Computed values

Sc₄AgCu₂Al in R3̄m, neutral Sc vacancy defect (8-fold site), simulation box of 32 atoms by r²SCAN → electronic density of states near the Fermi level (within about 0.4 eV) 0.705 states/eV per atom
BaSrZn2Sn2 in P-3m1, (11-20) surface, 9.2 Å film by HSE06 (remark: doubtful: it includes the strain energy of another functional's geometry) → surface energy σ 0.77 J/m2
Ti₂Pd₃Ag in P4/mmm by MACE-MPA-0 (machine-learned potential) → formation enthalpy -0.44 eV per atom
PbSn₂S₂Se in Cmc2₁ by rev-vdW-DF2 → conduction-band effective mass 0.33 m_e